Simulation summary

Pd3PtNi4Ge2Si2 [I4mm] | DFT-PBEsol | DOS near EF (about ±0.4 eV) 0.204 states/eV per atom | polycrystalline shear modulus in the Voigt-Reuss-Hill approximation 68.15 GPa | E_VRH 183.9 GPa | highest Γ-point phonon frequency of the simulation cell 430.0 cm⁻¹ | energy of mixing ΔE_mix (reference states: Pt2Ni2GeSi and Pd2Ni2GeSi, both in space group P4mm) -1.634 meV/atom | Hill-averaged Poisson ratio 0.349
Si2Ge3C [Imm2] | DFT-PBEsol | DOS near EF (about ±0.4 eV) 0.063 states/eV per atom | polycrystalline shear modulus in the Voigt-Reuss-Hill approximation 69.27 GPa | E_VRH 168.8 GPa | highest Γ-point phonon frequency of the simulation cell 644.2 cm⁻¹ | energy of mixing ΔE_mix (reference states: Si5C and Ge5C, both in space group Imm2) 71.91 meV/atom | Hill-averaged Poisson ratio 0.218
Ti5MoN6 [P-62m] | DFT (r2SCAN) | DOS near EF (about ±0.4 eV) 0.362 states/eV per atom | spin polarization near the Fermi level -1.75 % | largest local spin magnetic moment μ_spin 0.563 Bohr magnetons
RuPt [Pmma] | DFT-PBEsol | DOS near EF (about ±0.4 eV) 1.457 states/eV per atom | highest Γ-point phonon frequency of the simulation cell 218.5 cm⁻¹
Zr3Ir6FeCo2 [C2/m] | hybrid DFT (HSE06) (remark: not the ground state; doubtful: the cell isn't fully relaxed) | DOS near EF (about ±0.4 eV) 0.288 states/eV per atom | spin polarization near the Fermi level -52.38 % | largest local spin magnetic moment μ_spin 3.643 Bohr magnetons | energy of mixing ΔE_mix (reference states: ZrIr2Co and ZrIr2Fe, both in space group P4/mmm) -164.6 meV/atom
K3MgCoBiO6 [C2] | DFT-PBEsol | DOS near EF (about ±0.4 eV) 0.314 states/eV per atom | spin polarization near the Fermi level -57.94 % | largest local spin magnetic moment μ_spin 2.640 Bohr magnetons
WTiMo2Te8 [Pmm2] | r²SCAN+rVV10 (remark: doubtful: the cell's symmetry or starting geometry may have kept it from a lower structure) | DOS near EF (about ±0.4 eV) 0.442 states/eV per atom
Hf2ZrSnSe6S2 [C2] | vdW-DF | DOS near EF (about ±0.4 eV) 0.204 states/eV per atom
Pd2PtTeS4Se [P1] | rVV10 | DOS near EF (about ±0.4 eV) 0.386 states/eV per atom | polycrystalline shear modulus in the Voigt-Reuss-Hill approximation 28.70 GPa | E_VRH 73.84 GPa | highest Γ-point phonon frequency of the simulation cell 289.4 cm⁻¹ | energy of mixing ΔE_mix (reference states: Pt3TeS4Se and Pd3TeS4Se, both in space group R3) 2.758 meV/atom | Hill-averaged Poisson ratio 0.286
Co4Si [I4/m] | hybrid DFT (HSE06) | DOS near EF (about ±0.4 eV) 0.234 states/eV per atom | spin polarization near the Fermi level 2.57 % | largest local spin magnetic moment μ_spin 1.842 Bohr magnetons
Ni4In5Sn3 [P-43m] | DFT (r2SCAN) (remark: doubtful: the k-mesh, or the interpolation on it, may be too coarse) | DOS near EF (about ±0.4 eV) 0.439 states/eV per atom
alpha-Sn [Fd-3m] | SOGGA | DOS near EF (about ±0.4 eV) 0.082 states/eV per atom
Mg2CdSc6Hg3 [Cmmm] | DFT (r2SCAN) | DOS near EF (about ±0.4 eV) 0.877 states/eV per atom
W3Co [Pm-3n] | DFT (r2SCAN) | DOS near EF (about ±0.4 eV) 0.753 states/eV per atom | spin polarization near the Fermi level -20.60 % | highest Γ-point phonon frequency of the simulation cell 265.0 cm⁻¹ | largest local spin magnetic moment μ_spin 1.683 Bohr magnetons
VAu [P4/mmm] | hybrid DFT (HSE06) | DOS near EF (about ±0.4 eV) 0.698 states/eV per atom | highest Γ-point phonon frequency of the simulation cell 243.7 cm⁻¹
LaYBi [Fmmm] | LDA+U+SOC | DOS near EF (about ±0.4 eV) 0.988 states/eV per atom